Computed values

gaseous Mo(C6H6)(CO)2, name: (benzene)dicarbonylmolybdenum by ωB97M-V//ωB97X-D3(BJ) → singlet-to-triplet electronic energy change 0.38 eV
gaseous La(iPrCp)2⁻, singlet, anion of: bis(isopropylcyclopentadienyl)lanthanum by B2GP-PLYP-D3(BJ)//ωB97X-D3(BJ) (remark: a ground state's spin is unsure) → singlet-to-triplet electronic energy change 0.06 eV
gaseous La(SH)2⁻, singlet, anion of: bis(sulfanyl)lanthanum by PBE0-D3(BJ)//ωB97X-D3(BJ) (remark: a ground state's spin is unsure) → singlet-to-triplet electronic energy change 0.16 eV
gaseous Ta(NtBu)(NMe2), name: (tert-butylimido)(dimethylamido)tantalum by B2GP-PLYP-D3(BJ)//ωB97X-D3(BJ) → singlet-to-triplet electronic energy change 0.60 eV
gaseous MoCp(CO)3⁺, singlet, cation of: tricarbonyl(cyclopentadienyl)molybdenum by PBE0-D3(BJ)//ωB97X-D3(BJ) → singlet-to-triplet electronic energy change 0.17 eV
gaseous RuHCl3, name: trichlorohydridoruthenium by ωB97M-V//ωB97X-D3(BJ) (remark: a ground state's spin is unsure) → singlet-to-triplet electronic energy change 0.08 eV
gaseous TaOF, name: fluorooxotantalum by B2GP-PLYP-D3(BJ)//ωB97X-D3(BJ) → singlet-to-triplet electronic energy change 0.19 eV
gaseous ZrS, name: zirconium monosulfide by r²SCAN-D4//ωB97X-D3(BJ) (remark: a ground state's spin is unsure) → singlet-to-triplet electronic energy change -0.12 eV
gaseous ZrCl2(NEt2)⁻, singlet, anion of: dichloro(diethylamido)zirconium by PBE0-D3(BJ)//ωB97X-D3(BJ) → singlet-to-triplet electronic energy change 0.04 eV
gaseous Mo(allyl)(CO)2⁻, singlet, anion of: (allyl)dicarbonylmolybdenum by PBE0-D3(BJ)//ωB97X-D3(BJ) → singlet-to-triplet electronic energy change 0.25 eV
gaseous NCl2⁺, singlet, cation of: nitrogen dichloride by B2GP-PLYP-D3(BJ)//ωB97X-D3(BJ) → singlet-to-triplet electronic energy change 0.55 eV
gaseous ZrCpF2⁻, singlet, anion of: (cyclopentadienyl)difluorozirconium by PBE0-D3(BJ)//ωB97X-D3(BJ) → singlet-to-triplet electronic energy change 0.11 eV